Simulation summary

PET-OMat-S (machine-learned potential) gives a neutral interstitial nitrogen atom (N$_{\mathrm{i}}$) in LuThAl$_{6}$ (space group P$\bar{6}$m2) (24-atom cell, from the pure elements) a ΔE$_{f}$ of -0.97 eV.